DFT results

compound; space group; system; method; remark; result
Al₂PBi; No. 122; +1.5% axial strain in the [001] direction; PBEsol on HSE06 bands with spin–orbit coupling; -; μp (∥ stress, 300 K) 253.8 cm² V⁻¹ s⁻¹
InBPSb; No. 160; -1% axial strain in the [0001] direction; PBEsol on HSE06 bands with spin–orbit coupling; doubtful; μp (∥ stress, 300 K) 390.8 cm² V⁻¹ s⁻¹
B₃N₂P; No. 119; -2.4% axial strain in the [110] direction; PBEsol on HSE06 bands with spin–orbit coupling; doubtful; μp (∥ stress, 300 K) 231.3 cm² V⁻¹ s⁻¹
B2AsSb; P-4m2; -; PBEsol on HSE06 bands with spin–orbit coupling; doubtful; "μp (∥ stress, 300 K) 3347 cm² V⁻¹ s⁻¹; mean hole mobility transverse to the applied stress at 300 K 3345 cm² V⁻¹ s⁻¹"
CuPt-ordered AlInP₂; -; +1% axial strain in the [0001] direction; PBEsol on HSE06 bands with spin–orbit coupling; doubtful; μp (∥ stress, 300 K) 56.66 cm² V⁻¹ s⁻¹
AlBN₂; No. 160; +0.8% axial strain in the [0001] direction; PBEsol on HSE06 bands with spin–orbit coupling; doubtful; μp (∥ stress, 300 K) 11.13 cm² V⁻¹ s⁻¹